Computed values

Crystal, Space group, System, Theory, Remark, Result
Li3YAs2(10-10) surface, "P-3m1, No. 164", slab thickness = 10.9 Å, DFT (PBEsol), -, specific surface energy 1.3 J/m^2
Sc5As3Se3, "Pmm2, No. 25", -, RS-DDH, -, calculated energy band gap 2.1 eV
wolframite-type ScTaO4, -, "Hf substituting for Ta, on 1 of 4 sublattice sites", HSE06 hybrid DFT, doubtful: it includes the strain energy of another functional's geometry, ΔE_sub 1.7 eV
LaRhBN, P4/nmm, "Gd substituting for La, 1 in 8", SCAN+rVV10, -, N(E) within ~0.4 eV of EF 0.195 states/eV per atom; degree of spin polarisation around EF 0.35 %; total magnetization of the cell 7.041 Bohr magnetons; largest local spin magnetic moment μ_spin 6.870 Bohr magnetons